Task: estimate the r2SCAN meta-GGA result for SnBe2GeP4 in I-4, no. 82 (temperature: 300).
Answer: lattice thermal conductivity along the most conductive direction at room temperature (BTE, r2SCAN) 41.52 W/(m K), isotropic average of the lattice thermal conductivity tensor at room temperature without isotopic disorder (phonon Boltzmann equation, r2SCAN meta-GGA) 47.15 W/(m K), four-phonon contribution to the total scattering rate of heat-carrying phonons at room temperature (BTE, r2SCAN) 5.2 %, phonon mean free path at 50% cumulative lattice thermal conductivity at room temperature (BTE, r2SCAN) 420.1 nm, r2SCAN phonon thermal conductivity in the a direction at room temperature from Boltzmann transport theory 41.52 W/(m K) and lattice contribution to the thermal conductivity along b at room temperature (Boltzmann transport, r2SCAN meta-GGA) 41.52 W/(m K)

Task: estimate the r2SCAN meta-GGA result for B3 zinc monoxide (temperature: 300, grain: 20).
Answer: lattice thermal conductivity along the most conductive direction at room temperature (BTE, r2SCAN) 53.01 W/(m K), isotropic average of the lattice thermal conductivity tensor at room temperature without isotopic disorder (phonon Boltzmann equation, r2SCAN meta-GGA) 59.56 W/(m K), four-phonon contribution to the total scattering rate of heat-carrying phonons at room temperature (BTE, r2SCAN) 13.8 %, phonon mean free path at 50% cumulative lattice thermal conductivity at room temperature (BTE, r2SCAN) 123.1 nm, r2SCAN phonon thermal conductivity in the a direction at room temperature from Boltzmann transport theory 53.01 W/(m K) and lattice contribution to the thermal conductivity along b at room temperature (Boltzmann transport, r2SCAN meta-GGA) 53.01 W/(m K)
Experiment gives ZnO (wurtzite, P63mc) a thermal conductivity of 60 W/(m K) (in the basal plane).

Q: What does r2SCAN+rVV10 give for SnMgTl2Te4 in I-42m, no. 121 (temperature: 300)?
A: The lattice thermal conductivity along the most conductive direction at room temperature (BTE, r2SCAN) is 0.57 W/(m K), the isotropic average of the lattice thermal conductivity tensor at room temperature without isotopic disorder (phonon Boltzmann equation, r2SCAN meta-GGA) is 0.38 W/(m K), the four-phonon contribution to the total scattering rate of heat-carrying phonons at room temperature (BTE, r2SCAN) is 28.1 %, the phonon mean free path at 50% cumulative lattice thermal conductivity at room temperature (BTE, r2SCAN) is 4.5 nm, the r2SCAN phonon thermal conductivity in the a direction at room temperature from Boltzmann transport theory is 0.28 W/(m K) and the lattice contribution to the thermal conductivity along b at room temperature (Boltzmann transport, r2SCAN meta-GGA) is 0.28 W/(m K).

Task: estimate the r2SCAN+rVV10 result for Ge3SiTe6 in R3 (temperature: 300).
Answer: lattice thermal conductivity along the most conductive direction at room temperature (BTE, r2SCAN) 0.71 W/(m K), isotropic average of the lattice thermal conductivity tensor at room temperature without isotopic disorder (phonon Boltzmann equation, r2SCAN meta-GGA) 0.60 W/(m K), four-phonon contribution to the total scattering rate of heat-carrying phonons at room temperature (BTE, r2SCAN) 20.7 %, phonon mean free path at 50% cumulative lattice thermal conductivity at room temperature (BTE, r2SCAN) 9.1 nm, r2SCAN phonon thermal conductivity in the a direction at room temperature from Boltzmann transport theory 0.71 W/(m K) and lattice contribution to the thermal conductivity along b at room temperature (Boltzmann transport, r2SCAN meta-GGA) 0.71 W/(m K)